DFT results

According to r2SCAN meta-GGA, MnNbRhTi (P4mm, tetragonal) has a nearest neighbours (Ti–Rh) of 2.61 Å, a nearest neighbours (Ti–Mn) of 2.66 Å and a nearest neighbours (Nb–Mn) of 2.82 Å.
According to r2SCAN meta-GGA, NbNi4Zn3 (R-3m) has a nearest neighbours (Ni–Zn) of 2.45 Å and a nearest neighbours (Nb–Ni) of 2.49 Å.
At the r2SCAN+rVV10 level, C₁₄H₁₈Cl₂N₂ (C2, monoclinic) shows a nearest neighbours (H–N) of 1.03 Å, a nearest neighbours (C–H) of 1.08 Å, a nearest neighbours (C–C) of 1.38 Å and a nearest neighbours (H–Cl) of 2.04 Å.
At the r2SCAN+rVV10 level, C8H15NO2 (P-1) shows a nearest neighbours (H–N) of 1.04 Å, a nearest neighbours (C–H) of 1.09 Å and a nearest neighbours (C–O) of 1.26 Å.
At the r2SCAN+rVV10 level, CdB₃O₃(OH)₅·H₂O (P1̄, triclinic) shows a nearest neighbours (H–O) of 0.97 Å, a nearest neighbours (B–O) of 1.36 Å and a nearest neighbours (Cd–O) of 2.33 Å.
At the r2SCAN meta-GGA level, B₂Cr₂Si (Cmmm, orthorhombic) shows a nearest neighbours (B–B) of 1.73 Å, a nearest neighbours (Si–B) of 2.12 Å and a nearest neighbours (Cr–B) of 2.16 Å.
At the r2SCAN meta-GGA level, Y4N2Te2S (C2/m) shows a nearest neighbours (Y–N) of 2.11 Å, a nearest neighbours (Y–S) of 2.78 Å and a nearest neighbours (Y–Te) of 3.17 Å.
According to r2SCAN meta-GGA, Zn3TeO6 (C2/c) has a nearest neighbours (Zn–O) of 1.89 Å and a nearest neighbours (Te–O) of 1.91 Å.
According to r2SCAN meta-GGA, Ca₆SiZn₅ (Cmmm, orthorhombic) has a nearest neighbours (Ca–Zn) of 3.10 Å and a nearest neighbours (Ca–Si) of 3.12 Å.
According to r2SCAN+rVV10, InH3Br6 (R-3) has a nearest neighbours (H–Br) of 1.69 Å and a nearest neighbours (In–Br) of 2.69 Å.
At the r2SCAN meta-GGA level, Ag₂AlF₅ (Cmcm, orthorhombic) shows a nearest neighbours (Al–F) of 1.78 Å and a nearest neighbours (Ag–F) of 2.27 Å.
At the r2SCAN+rVV10 level, Cs2NbBr4F2 (C2/m) shows a nearest neighbours (Nb–F) of 1.91 Å, a nearest neighbours (Nb–Br) of 2.61 Å and a nearest neighbours (Cs–F) of 3.25 Å.
According to r2SCAN meta-GGA, CaMg3Ag4 (P4/mmm) has a nearest neighbours (Mg–Ag) of 2.86 Å and a nearest neighbours (Ca–Ag) of 3.05 Å.
According to r2SCAN+rVV10, CsSe₂Te₄ (P1, triclinic) has a nearest neighbours (Te–Se) of 2.51 Å, a nearest neighbours (Te–Te) of 2.77 Å and a nearest neighbours (Cs–Se) of 3.44 Å.
According to r2SCAN meta-GGA, CaF₅Pt (C2/c, monoclinic) has a nearest neighbours (Pt–F) of 1.96 Å and a nearest neighbours (Ca–F) of 2.20 Å.
According to r2SCAN meta-GGA, NbMnIr6 (P-6m2) has a nearest neighbours (Ir–Ir) of 2.69 Å, a nearest neighbours (Mn–Ir) of 2.70 Å and a nearest neighbours (Nb–Ir) of 2.73 Å.
At the r2SCAN meta-GGA level, YCu3P2 (P-3m1) shows a nearest neighbours (Cu–P) of 2.34 Å, a nearest neighbours (Cu–Cu) of 2.52 Å and a nearest neighbours (Y–P) of 2.85 Å.
At the r2SCAN meta-GGA level, InNbO₆Ra₂ (Fm3̄m, cubic) shows a nearest neighbours (Nb–O) of 2.00 Å, a nearest neighbours (In–O) of 2.19 Å and a nearest neighbours (Ra–O) of 2.97 Å.
According to r2SCAN meta-GGA, AlCaH₆K (P312, trigonal) has a nearest neighbours (Al–H) of 1.76 Å, a nearest neighbours (Ca–H) of 2.20 Å and a nearest neighbours (K–H) of 2.69 Å.
According to r2SCAN meta-GGA, GeRu₅Sc₆ (Immm, orthorhombic) has a nearest neighbours (Sc–Ru) of 2.73 Å and a nearest neighbours (Sc–Ge) of 2.84 Å.
According to r2SCAN meta-GGA, Au₂PdZn₅ (I4/mmm, tetragonal) has a nearest neighbours (Pd–Zn) of 2.64 Å, a nearest neighbours (Zn–Zn) of 2.64 Å and a nearest neighbours (Au–Zn) of 2.69 Å.
At the r2SCAN meta-GGA level, La2MgPd3Sb4 (P-4m2) shows a nearest neighbours (Pd–Sb) of 2.62 Å, a nearest neighbours (Mg–Sb) of 2.80 Å and a nearest neighbours (La–Sb) of 3.46 Å.
At the r2SCAN meta-GGA level, PtRuScZn (Pmmm, orthorhombic) shows a nearest neighbours (Pt–Zn) of 2.69 Å and a nearest neighbours (Sc–Ru) of 2.69 Å.
According to r2SCAN+rVV10, S₂V (R3m, rhombohedral) has a nearest neighbours (V–S) of 2.36 Å.